{"compound": "LaRhAl2", "space_group": "Cmcm, No. 63", "method": "r²SCAN", "resistivity–mean free path product along the worst axis [×10⁻¹⁶ Ω m²]": 18.4}
{"compound": "Sc3SbN2", "space_group": "P63/mmc, No. 194", "method": "r²SCAN", "resistivity–mean free path product along the worst axis [×10⁻¹⁶ Ω m²]": 22.4}
{"compound": "LaPtSi3", "space_group": "I4mm, No. 107", "method": "r²SCAN", "resistivity–mean free path product along the worst axis [×10⁻¹⁶ Ω m²]": 41.4}
{"compound": "Cu3AsS", "space_group": "P21/m", "method": "r²SCAN", "resistivity–mean free path product along the worst axis [×10⁻¹⁶ Ω m²]": 35.6}
{"compound": "MgNi9In2", "space_group": "R-3m, No. 166", "method": "r²SCAN", "resistivity–mean free path product along the worst axis [×10⁻¹⁶ Ω m²]": 19.2, "degree of transport spin polarisation [%]": 35}
{"compound": "Ca2Co12P7", "space_group": "P-6", "method": "r²SCAN", "resistivity–mean free path product along the worst axis [×10⁻¹⁶ Ω m²]": 115, "degree of transport spin polarisation [%]": 48}
{"compound": "Sc3Pd12Sb", "space_group": "P4/mmm", "method": "r²SCAN", "resistivity–mean free path product along the worst axis [×10⁻¹⁶ Ω m²]": 30.3}
{"compound": "Sc5Ag4Si6", "space_group": "Immm, No. 71", "method": "r²SCAN", "resistivity–mean free path product along the worst axis [×10⁻¹⁶ Ω m²]": 36.6, "degree of transport spin polarisation [%]": -5}
{"compound": "AgAu2", "space_group": "I41/amd", "method": "r²SCAN", "resistivity–mean free path product along the worst axis [×10⁻¹⁶ Ω m²]": 10.8}
{"compound": "Ta8Nb3W2", "space_group": "P-1, No. 2", "method": "r²SCAN", "resistivity–mean free path product along the worst axis [×10⁻¹⁶ Ω m²]": 8.98}
{"compound": "Pt3Ag7", "space_group": "Amm2, No. 38", "method": "r²SCAN", "resistivity–mean free path product along the worst axis [×10⁻¹⁶ Ω m²]": 20.1}
{"compound": "BaIn3Sn", "space_group": "Imm2, No. 44", "method": "r²SCAN", "resistivity–mean free path product along the worst axis [×10⁻¹⁶ Ω m²]": 130}
{"compound": "Sr2PtGa4Ge3", "space_group": "P-4m2", "method": "r²SCAN", "resistivity–mean free path product along the worst axis [×10⁻¹⁶ Ω m²]": 97.0}
{"compound": "RhRuNbO6", "space_group": "P-31c, No. 163", "method": "r²SCAN", "resistivity–mean free path product along the worst axis [×10⁻¹⁶ Ω m²]": 52.9, "degree of transport spin polarisation [%]": -100}
{"compound": "SrIn4", "space_group": "I4/mmm, No. 139", "method": "r²SCAN", "resistivity–mean free path product along the worst axis [×10⁻¹⁶ Ω m²]": 62.5}
{"compound": "Ba2Au4Zn3In", "space_group": "P-4m2, No. 115", "method": "r²SCAN", "resistivity–mean free path product along the worst axis [×10⁻¹⁶ Ω m²]": 32.9}